Task: estimate the DFT-HSE06 result for PdAl3 [P21/m, monoclinic].
Answer: calculated band-gap energy 0.00 eV

Q: What does WC give for ordered Mg0.5Cd0.5Se [P-4m2, tetragonal]?
A: The calculated direct band gap is 1.386 eV.

Task: estimate the sX-LDA result for Hf2TaAlC4 [Pmmm, orthorhombic].
Answer: DOS within ~0.2 eV of E_F 0.104 states/eV per atom

As measured, unstrained HfSe2 (CdI2 type, P-3m1) has a band gap of 1.13 eV (indirect, optical absorption).
Q: What does TASK give for CdI2-type hafnium diselenide (-0.75% biaxial strain in the (0001) plane)?
A: The calculated band-gap energy is 1.20 eV.

Q: What does DFT-r2SCAN give for potassium hexafluorobismuthate [P312, trigonal] (remark: doubtful: it relaxed to a cell whose proportions differ from the given one's by over 8%)?
A: The E_f is -2.37 eV atom⁻¹.

Q: What does DFT-PBEsol give for Ta5Mo2 [R-3m, rhombohedral]?
A: The compression modulus is 226 GPa.

Q: What does DFT-PBEsol give for Ta2BeCo3 [R-3m] (on the lattice of Ta2BeNb3)?
A: The magnetic moment per atom is 0.79 μB/atom.

Q: What does DFT-r2SCAN give for Cr7Ge [Pm-3, cubic]?
A: The calculated band-gap energy is 0.00 eV.